DFT results

HSE predicts that C4O8N8Cl4 (space group P21/c) has a calculated least direct gap of 2.62 eV.